DFT results

Compound & Space group & Case & Theory & Remark & Result \\
\hline
CuSiS2Se & C2/m & +3.6% biaxial strain in the (001) plane & PBEsol+DMFT & - & largest screened d-shell local moment in the paramagnetic phase 0.077 μB; largest instantaneous d-shell magnetic moment 0.457 μB; quasi-particle mass in units of the bare band mass 1.043 \\
In3VO7 & R3m & -2% biaxial strain in the (0001) plane & PBEsol+DMFT & - & largest screened d-shell local moment in the paramagnetic phase 0.032 μB; largest instantaneous d-shell magnetic moment 1.472 μB \\
RuNi5 intermetallic & #38 & - & PBEsol+DMFT & - & largest screened d-shell local moment in the paramagnetic phase 0.357 μB; largest instantaneous d-shell magnetic moment 1.565 μB; quasi-particle mass in units of the bare band mass 1.924 \\
1T-NbS2 & P-3m1 & - & PBEsol+DMFT & - & largest screened d-shell local moment in the paramagnetic phase 0.156 μB; largest instantaneous d-shell magnetic moment 1.675 μB; quasi-particle mass in units of the bare band mass 1.114 \\
CsCrAs2S7 & #5 & - & PBEsol+DMFT & not the ground state & largest screened d-shell local moment in the paramagnetic phase 3.101 μB; largest instantaneous d-shell magnetic moment 3.307 μB \\
Sn2VS3Te3 & #156 & - & PBEsol+DMFT & - & largest screened d-shell local moment in the paramagnetic phase 1.660 μB; largest instantaneous d-shell magnetic moment 2.311 μB; quasi-particle mass in units of the bare band mass 2.479 \\
MnCo7 intermetallic & #187 & - & PBEsol+DMFT & - & largest screened d-shell local moment in the paramagnetic phase 1.550 μB; largest instantaneous d-shell magnetic moment 2.533 μB; quasi-particle mass in units of the bare band mass 1.986 \\
Cr13CoIr2 intermetallic & #123 & at the lattice parameters of Fe13CoIr2 & PBEsol+DMFT & - & largest screened d-shell local moment in the paramagnetic phase 1.096 μB; largest instantaneous d-shell magnetic moment 2.034 μB \\
Ti5Cr3C2N2 & #5 & - & PBEsol+DMFT & - & largest screened d-shell local moment in the paramagnetic phase 1.269 μB; largest instantaneous d-shell magnetic moment 2.395 μB; quasi-particle mass in units of the bare band mass 1.830 \\
PtRh4 & I4/m & - & PBEsol+DMFT & - & largest screened d-shell local moment in the paramagnetic phase 0.154 μB; largest instantaneous d-shell magnetic moment 1.319 μB; quasi-particle mass in units of the bare band mass 1.203 \\
barium copper oxide (Ba2CuO3) & #71 & uniaxially strained by -2.4% along [010] & PBEsol+DMFT & - & largest screened d-shell local moment in the paramagnetic phase 0.055 μB; largest instantaneous d-shell magnetic moment 0.693 μB; quasi-particle mass in units of the bare band mass 1.221 \\
TaMn2In & P4/mmm & - & PBEsol+DMFT & - & largest screened d-shell local moment in the paramagnetic phase 1.295 μB; largest instantaneous d-shell magnetic moment 2.294 μB; quasi-particle mass in units of the bare band mass 2.716 \\
copper zirconium fluoride (CuZrF6) & #87 & - & PBEsol+DMFT & - & largest screened d-shell local moment in the paramagnetic phase 0.960 μB; largest instantaneous d-shell magnetic moment 0.982 μB \\
Fe2CoGe & F-43m & +1% biaxial strain in the (110) plane & PBEsol+DMFT & - & largest screened d-shell local moment in the paramagnetic phase 2.462 μB; largest instantaneous d-shell magnetic moment 2.686 μB \\
manganese nickel vanadium oxide (MnNiV2O7) & #5 & - & PBEsol+DMFT & not the ground state & largest screened d-shell local moment in the paramagnetic phase 4.770 μB; largest instantaneous d-shell magnetic moment 4.794 μB \\
FeCo5Li2 intermetallic & #139 & under uniaxial strain of -2.4% in the [100] direction, other dimensions fixed & PBEsol+DMFT & - & largest screened d-shell local moment in the paramagnetic phase 1.935 μB; largest instantaneous d-shell magnetic moment 2.408 μB \\
Mn7Fe & Fm-3m & - & PBEsol+DMFT & - & largest screened d-shell local moment in the paramagnetic phase 0.567 μB; largest instantaneous d-shell magnetic moment 2.090 μB; quasi-particle mass in units of the bare band mass 1.726 \\
CrAu2 intermetallic & #139 & uniaxially strained by +2.4% along [001] & PBEsol+DMFT & - & largest screened d-shell local moment in the paramagnetic phase 4.269 μB; largest instantaneous d-shell magnetic moment 4.365 μB \\
Mn4GaIn intermetallic & #65 & - & PBEsol+DMFT & - & largest screened d-shell local moment in the paramagnetic phase 0.714 μB; largest instantaneous d-shell magnetic moment 2.150 μB; quasi-particle mass in units of the bare band mass 1.861 \\
PdNi5Te6Se2 & R3m & at 2 GPa & PBEsol+DMFT & - & largest screened d-shell local moment in the paramagnetic phase 0.119 μB; largest instantaneous d-shell magnetic moment 1.036 μB; quasi-particle mass in units of the bare band mass 1.224 \\
Mn2IrCo2AuAl2 & #74 & - & PBEsol+DMFT & - & largest screened d-shell local moment in the paramagnetic phase 3.601 μB; largest instantaneous d-shell magnetic moment 3.747 μB \\
titanium niobium molybdenum oxide (TiNb2MoO6) & #146 & - & PBEsol+DMFT & - & largest screened d-shell local moment in the paramagnetic phase 0.762 μB; largest instantaneous d-shell magnetic moment 1.639 μB \\
A15 Nb3Sn & Pm-3n & - & PBEsol+DMFT & - & largest screened d-shell local moment in the paramagnetic phase 0.165 μB; largest instantaneous d-shell magnetic moment 1.747 μB; quasi-particle mass in units of the bare band mass 1.134 \\
cobalt iodide (CoI3) & #12 & - & PBEsol+DMFT & - & largest screened d-shell local moment in the paramagnetic phase 0.054 μB; largest instantaneous d-shell magnetic moment 1.291 μB \\